Computed values

With DFT (PBEsol), we obtain for Tc3Re [Pm-3m] an ω_log (with SOC) of 17.4 meV, a defect-free London length λL with spin-orbit effects included of 30 nm, a clean-limit coherence length with SOC of 27 nm, a superconducting gap anisotropy on the Fermi surface including spin-orbit coupling of 45 % and a twice the first moment of the Eliashberg function α²F(ω) with SOC of 388 meV².

With DFT (PBEsol), we obtain for PbBa [Cmcm] an ω_log (with SOC) of 6.5 meV and a twice the first moment of the Eliashberg function α²F(ω) with SOC of 14 meV².

With DFT (PBEsol), we obtain for Ir2ThGe2 [P4/nmm] an ω_log (with SOC) of 11.3 meV, a defect-free London length λL with spin-orbit effects included of 81 nm, a clean-limit coherence length with SOC of 235 nm, a superconducting gap anisotropy on the Fermi surface including spin-orbit coupling of 32 % and a twice the first moment of the Eliashberg function α²F(ω) with SOC of 112 meV².

Calculations on BaHg [Pm-3m] with DFT (PBEsol) yield an ω_log (with SOC) of 6.1 meV, a defect-free London length λL with spin-orbit effects included of 51 nm, a clean-limit coherence length with SOC of 2741 nm and a twice the first moment of the Eliashberg function α²F(ω) with SOC of 22 meV².